* C$_4$HfNbTa$_2$ [R3m]: HSE06 density of states within about 0.4 eV of the Fermi level 0.248 states/eV per atom
* LaTe$_4$Y$_3$ [Cmmm], neutral point defect V$_\text{Y}$ (site 1 of 2), 48-atom supercell: r2SCAN+rVV10 density of states within about 0.4 eV of the Fermi level 0.574 states/eV per atom
* Hf$_2$SZr [Cmcm]: r²SCAN density of states within about 0.4 eV of the Fermi level 0.555 states/eV per atom, shear modulus (Hill average) 63.22 GPa, Young's modulus (Hill average) 163.3 GPa, Poisson's ratio (Hill average) 0.291, longitudinal speed of sound in a polycrystal 4.526 km/s, transverse speed of sound in a polycrystal 2.455 km/s
* Al$_2$Cu$_8$NiRu [P3m1]: r²SCAN density of states within about 0.4 eV of the Fermi level 0.530 states/eV per atom
* Sn$_2$Ti$_5$ [C2/m], point defect Sc$_\text{Ti}$ (site 1 of 3), site fraction 1/20: r2SCAN+D3(BJ) density of states within about 0.4 eV of the Fermi level 0.973 states/eV per atom
* InPd [Pm-3m]: optB86b-vdW density of states within about 0.4 eV of the Fermi level 0.377 states/eV per atom
* CoIr$_2$Mn$_3$Si$_6$ [C2/m]: r²SCAN density of states within about 0.4 eV of the Fermi level 0.255 states/eV per atom, shear modulus (Hill average) 90.50 GPa, Young's modulus (Hill average) 243.6 GPa, energy of mixing from MnCoSi2 and MnIrSi2 in the P4/mmm structure 12.71 meV/atom, Poisson's ratio (Hill average) 0.346, longitudinal speed of sound in a polycrystal 6.375 km/s
* LaYGeSe [R3m], Sb substituting for Ge, 1 in 7: r²SCAN density of states within about 0.4 eV of the Fermi level 0.173 states/eV per atom
* Rh2Pd [I4/mmm]: HSE06 density of states within about 0.4 eV of the Fermi level 1.114 states/eV per atom
* Rh6Al2B [Fm-3m], In substituting for Al, 1 in 8: PBEsol density of states within about 0.4 eV of the Fermi level 0.751 states/eV per atom
* Zn3Ga3Al [R-3], neutral Al vacancy, 28-atom cell: optPBE-vdW density of states within about 0.4 eV of the Fermi level 0.322 states/eV per atom
* NbW3Se7Te [P3m1], neutral Se vacancy (site 4 of 7), 48-atom cell: mBEEF density of states within about 0.4 eV of the Fermi level 0.155 states/eV per atom